{"formula": "Ta5WMo4", "sg": "P4/mmm", "case": "(110) surface, 9.0 Å film", "xc": "r2SCAN+D3(BJ)", "E_vac − EF [eV]": 4.72}